First-principles data

Y₃AlTe₆ (space group R-3, no. 148)
functional: MACE-MPA-0 (machine-learned potential)
shear modulus (Hill average): 17.94 GPa
Young's modulus (Hill average): 45.67 GPa
elastic constant C11: 57.63 GPa
elastic constant C12: 18.21 GPa
elastic constant C13: 21.45 GPa
elastic constant C33: 65.08 GPa

Au₂AlGaSe₄ (space group I222, no. 23)
functional: PET-MAD-S 1.6+D3(BJ) (machine-learned potential)
shear modulus (Hill average): 15.70 GPa
Young's modulus (Hill average): 39.67 GPa
Poisson's ratio (Hill average): 0.263